First-principles data

compound; case; theory; remark; result
O-vacancy defect near the Hf₀.₅Zr₀.₅O₂(100) (orthorhombic)/Al₂O₃ (amorphous) interface; 2.1 Å into the orthorhombic Hf₀.₅Zr₀.₅O₂ layer from interface 1, coordinated by 2 Hf plus 1 Zr; TASK; "one site in one model; shallow levels aren't counted"; "stable charge state with the Fermi level at the VBM of orthorhombic Hf₀.₅Zr₀.₅O₂ 2 e; lowest-energy charge state with the Fermi level at the conduction-band minimum of orthorhombic Hf₀.₅Zr₀.₅O₂ -2 e"
in-plane Zn diffusion at the Rh(111)/TiN(111) coincidence interface (Ti-terminated TiN); coincidence-site match of 16:13 surface cells, θ = 13.9°, TiN strain -0.4%, -0.4%; GGA-PBEsol; "the same calculation in r2SCAN missed its lab check; an idealized interface; metastable, as the host can rebuild around the defect"; "diffusion barrier of the Zn_RhV_Rh pair along [1̄01] 1.95 eV; diffusion barrier of the Zn_RhV_Rh pair along [12̄1] 1.95 eV"